Simulation summary

Within a mean-field microkinetic model on optB88-vdW//rev-vdW-DF2 (worse than guessing on published processes), thermal ALD of Mo on Mo(321) from MoCl4, then CH3OH (doses: 10 Pa for 2 s then 100 Pa for 10 s, with 5 s purges) (remark: this model missed its lab check; every site acts as a step edge in the model; saturation is unsure, as dense layers rebuild the surface; no growth of Mo, with solid C favoured; that may be false, as this functional puts deposition too far uphill; not yet steady) is found to have a net Mo loading per cycle at T = 300 °C of 0.00 atoms/nm² and a net Mo loading per cycle at T = 400 °C of -0.020 atoms/nm².